- K2NiF4-type SRO214: r2SCAN net magnetic moment 0.29 μB/atom
- MgAlO(PO4) (space group P21/c), at T = 300 K: r2SCAN lattice thermal conductivity 9.9 W/(m K), isotopically pure lattice thermal conductivity 10 W/(m K), lattice thermal conductivity in 100 nm grains 5.8 W/(m K), lattice thermal diffusivity 4.7 mm²/s, isochoric heat capacity 2.11 MJ/(m³ K), heat capacity weighted anharmonic linewidth percent of frequency 1.2